First-principles data

Formula  Functional  Remark  BDE at 0 K [eV]
gas-phase dissociation ZrCl(OMe)2 → ZrCl(OMe) + OCH3  B2GP-PLYP-D3(BJ)//ωB97X-D3(BJ)  not checked against measurements; a ground state's spin is unsure  5.31